O interstitial at the asymmetric 70° (10 -6 -4 1)/(8 -6 -2 -9) grain boundary in hcp Ru, site ranked 115 of 137 from the most stable by a learned potential, 0.99 solute atoms per nm² | r2SCAN | closest O-Ru approach 2.03 angstrom | O solute Bader net charge -0.98 e | Voronoi volume of the O solute 11.2 Å³